DFT-HSE06 gives tetragonal InAlP2 (I-42d) ((001) biaxial strain, ε_∥ = +3%, ε_⊥ = 0) a mean nearest-neighbour (NN) spacing of 2.466 Å, a shortest In–neighbor distance in the first coordination shell of 2.601 Å and a maximum distance from In to its first-shell neighbors of 2.601 Å. SCAN+rVV10 gives Rb3CdH5 (I4/mcm) a calculated smallest direct gap of 3.599 eV. DFT-PBEsol predicts that B19 TiAu (Pmma) (+0.5% biaxial strain in the (001) plane) has a lowest zone-center optical phonon frequency (negative if imaginary) of 75.91 1/cm. DFT-PBEsol gives orthorhombic Y2AlSi2 (Immm) ((001) plane strained biaxially by +1%) a mean density of states in a window of roughly ±0.2 eV centred on E_F of 0.497 states/eV per atom, an E_strain of 2.210 meV per atom and a mean in-plane normal stress in the tension-positive convention of 1.774 GPa. DFT-r2SCAN predicts that tetragonal Ca3Pt4Zn (I4/mmm) has a lowest zone-center optical phonon frequency (negative if imaginary) of 53.32 1/cm. vdW-DF gives SrPbFeNbO6 (F-43m) (remark: not the ground state) a calculated band gap of 0.00 eV. vdW-DF-cx gives cubic TiNi2 (Fd-3m) a calculated band gap of 0.00 eV. N12-SX gives monoclinic CsRbLi2TiSe4 (P2) a calculated smallest direct gap of 3.028 eV. DFT-PBEsol gives monoclinic Mg2RuIn2Ga (C2/m) a B_0 of 85 GPa. MACE-MPA-0 (machine-learned potential) predicts that Mg2Pb3S3Se2 (R-3m) (+2% biaxial strain in the (10-10) plane, other dimensions held) has an E_strain of 7.321 meV per atom and a mean in-plane normal stress in the tension-positive convention of 2.277 GPa. r2SCAN+SOC predicts that TiZn2Al (P4/mmm) has a mean atomic volume of 14.7 Å^3/atom. LDA+U gives rhombohedral Cd2Zn4S5Se (R3m) a mean atomic volume of 20.3 Å^3/atom. DFT (LDA) gives cubic HfZrRh4 (F-43m) a mean atomic volume of 15.7 Å^3/atom. DFT-r2SCAN predicts that monoclinic AgPb2Br5 (C2/c) has a calculated band gap of 2.37 eV. DFT-PBEsol gives cubic MgZnSi (F-43m) a mean density of states in a window of roughly ±0.4 eV centred on E_F of 0.121 states/eV per atom and a maximum zone-centre vibrational frequency of the computational cell of 328.1 1/cm. PBEsol+SOC predicts that tetragonal CaFe2Si2 (I4/mmm) (uniaxial [100] strain of -1%) has a net magnetic moment μ of 0.57 μ_B/atom. DFT-r2SCAN predicts that orthorhombic InGaPAs (Pmm2) (uniaxial [001] strain of -2.4%) has an a of 4.097 Å, a b of 4.123 Å, a cell length c of 5.677 Å, a mass per unit volume of 5.029 g/cm³, a mean nearest-neighbour (NN) spacing of 2.452 Å and a shortest Ga–neighbor distance in the first coordination shell of 2.405 Å. In the lab, ZnSe0.5Te0.5 (alloy, F-43m) shows a band gap of 2.3 eV. DFT-HSE06 predicts that monoclinic Zn2TeSe (Cm) has a calculated band gap of 2.03 eV. r2SCAN+SOC gives YSc2In3Te4S2 (C2) a hole effective mass m_h* harmonically averaged over directions of 0.359 m_e. DFT-HSE06 predicts that W5MoN6 (P-6m2) has an E_form of -0.06 eV atom⁻¹. MACE-MPA-0 (machine-learned potential) gives tetragonal ZrTiNi2Cu2In2 (P-4m2) an E_form of -0.29 eV atom⁻¹. TM gives orthorhombic TiRu2RhAl2 (Cmmm) a mean density of states in a window of roughly ±0.2 eV centred on E_F of 0.392 states/eV per atom. DFT-r2SCAN predicts that orthorhombic TiNi3 (Fmmm) has a mean density of states in a window of roughly ±0.4 eV centred on E_F of 0.894 states/eV per atom and a maximum zone-centre vibrational frequency of the computational cell of 280.1 1/cm. RPA@r2SCAN gives trigonal Y2N (P-3m1) an E_form of -1.16 eV atom⁻¹.